Q: What does optB88-vdW give for orthorhombic In3PAs2 in Imm2 (remark: doubtful: it includes the strain energy of another functional's geometry)?
A: The ΔEf is -0.20 eV/atom.

Q: What does DFT (PBE) give for SrAs in P-62m (remark: doubtful: it includes the strain energy of another functional's geometry)?
A: The ΔEf is -1.18 eV/atom.

Task: estimate the DFT (PBE) result for the (0001) surface plane of trigonal Cu2Al3 in P-3m1 (15.0 Å thick) (remark: doubtful).
Answer: density of states within about 0.2 eV of the Fermi energy 0.309 states/eV per atom

Q: What does MACE-MPA-0 (machine-learned potential) give for SrPd2As2 in I4/mmm?
A: The ΔEf is -0.78 eV/atom.

Q: What does DFT-LDA give for Rb2ZnNiCl6 in P-3m1 (remark: doubtful)?
A: The hole effective mass (harmonic mean over directions) is 2.106 m_e.

Task: estimate the DFT-LDA result for rhombohedral CuZn in R-3m (remark: doubtful).
Answer: density of states within about 0.4 eV of the Fermi energy 0.241 states/eV per atom

Q: What does r2SCAN+D3(BJ)-ATM give for a Mo-for-vanadium substitution (Mo_V) in sulvanite (Cu3VS4) (substituted fraction x = 1/4)?
A: The energy of substitution is 2.23 eV.

Task: estimate the DFT (r2SCAN) result for the (001) surface plane of orthorhombic NiGe (5.7 Å thick).
Answer: density of states within about 0.2 eV of the Fermi energy 0.512 states/eV per atom

Q: What does SevenNet-l3i5 (machine-learned potential) give for the (100) surface plane of orthorhombic ordered Mg0.5Zn0.5O in Cmmm (15.5 Å thick)?
A: The E_surf is 2.57 J/m^2.

Task: estimate the PBEsol+D3(BJ) result for the (100) surface plane of monoclinic In2Al5 in C2/m (13.4 Å thick) (remark: doubtful: it includes the strain energy of another functional's geometry).
Answer: E_surf 1.30 J/m^2

Q: What does DFT (PBE) give for tetragonal ordered Si1.5Ge0.5C in I-4m2 (remark: doubtful: it includes the strain energy of another functional's geometry)?
A: The ΔEf is 0.18 eV/atom.

Task: estimate the PET-MAD-S 1.6 (machine-learned potential) result for the (110) surface plane of tetragonal TiMoN in I41md (4.4 Å thick).
Answer: E_surf 3.12 J/m^2

Task: estimate the MACE-MPA-0 (machine-learned potential) result for rhombohedral NaLiGeTeO6 in R3.
Answer: Voigt–Reuss–Hill shear modulus 30.12 GPa, polycrystalline Young's modulus (Hill) 75.48 GPa, stiffness matrix element C11 204.2 GPa, stiffness matrix element C12 80.22 GPa, stiffness matrix element C13 4.98 GPa and stiffness matrix element C33 38.94 GPa

Task: estimate the r2SCAN+D3(BJ) result for a neutral vacancy on the Se sublattice (VSe) (site 3 of 4) in monoclinic WSSe in Pm (24-atom simulation cell).
Answer: average outward displacement of the defect's nearest neighbors -0.073 Å and maximum host-atom displacement Δr_max 0.092 Å

Task: estimate the HSE06@PBE result for rhombohedral Li2TaNbO6 in R3.
Answer: computed largest eigenvalue gap in the neighborhood of the Fermi level 5.470 eV and computed HOMO-LUMO gap 5.470 eV

Task: estimate the MACE-MPA-0+D3(BJ) (machine-learned potential) result for a Se-for-Cl substitution (SeCl) in B1 LiCl (substituted fraction x = 1/27).
Answer: energy of substitution 3.65 eV